The (01-12) surface of Pt2Ga2Ge (platinum gallium germanide) in #164 was studied in r2SCAN meta-GGA, where its work function equals 4.61 eV.
CsFSnTe in #99 was studied in r2SCAN+rVV10, where its formation energy equals -1.47 eV per atom.